DFT results

Crystal	Symmetry	System	Theory	Remark	Result
Nb2SrCa3O9	P-3m1	-	DFT-PBEsol	-	crystallographic density Dx 4.006 g/cm^3; nearest-neighbor distance averaged over all atoms 2.078 angstrom; a 5.635 angstrom; c-axis lattice parameter 8.102 angstrom; average distance from the Ca site to its first coordination shell 2.734 angstrom
Al3B5Si	Amm2	-	r²SCAN+D3(BJ)	doubtful: it includes the strain energy of another functional's geometry	ΔHf 0.19 eV/atom
CoNi3Si4	Pm	-	DFT (LDA)	-	density of states within about 0.2 eV of the Fermi energy 0.262 states/eV per atom
PbGeS2	Pmc21	-1.5% uniaxial strain along [100]	optB88-vdW	-	electron effective mass m* 0.62 mₑ
MoW2TaC4	Amm2	-	PET-OMat-S (machine-learned potential)	-	ΔHf -0.23 eV/atom
Al2Ga3PAs4	R3m	-	MACE-MPA-0 (machine-learned potential)	-	average volume per atom 23.0 A^3/atom
GaCrO3	R32	+1.5% biaxial strain in the (0001) plane	PET-OMat-S (machine-learned potential)	-	average volume per atom 10.4 A^3/atom
PtSnS2Se2	Pm	at 4 GPa	DFT-HSE06	doubtful: the step to a band edge, which was taken from another method's bands, may not hold here	computed bandgap 0.40 eV
Al4Ga4P7As	P3m1	+0.5% uniaxial strain along [0001]	PBE+D3(BJ)	-	computed minimum vertical band gap 1.345 eV
NbP	P-6m2	-	PET-OMat-S (machine-learned potential)	-	average volume per atom 16.2 A^3/atom
BaSc2ZrS4	C2/m	-0.75% biaxial strain in the (001) plane	MACE-MPA-0 (machine-learned potential)	-	E(ε) − E(0) 0.970 meV/atom; half-trace of the in-plane stress tensor (compression negative) -0.936 GPa
SnHfSi2O8	I-4m2	-	MACE-MPA-0 (machine-learned potential)	without LO-TO splitting	top zone-centre optical mode 963 1/cm
BaPbTi2O6	I4mm	-0.8% biaxial strain in the (001) plane	DFT-PBEsol	-	a 5.509 angstrom; c-axis lattice parameter 8.373 angstrom; crystallographic density Dx 7.009 g/cm^3; nearest-neighbor distance averaged over all atoms 2.032 angstrom; minimum distance from Ba to its nearest neighbors 2.749 angstrom; maximum first-shell bond length around barium 2.978 angstrom
Sn2FeMn5	Amm2	+2.4% biaxial strain in the (010) plane, other dimensions held	DFT-r2SCAN	-	magnetization M 2.36 Bohr magnetons per atom
Al3In3P2Sb4	P3m1	at 0.5 GPa	MACE-MPA-0 (machine-learned potential)	-	average volume per atom 29.2 A^3/atom
CaSrAsI	Pmm2	on the lattice of SrCaPI	DFT-PBEsol	-	nearest-neighbor distance averaged over all atoms 2.873 angstrom; average As-site bond length (4 nearest neighbors) 2.802 angstrom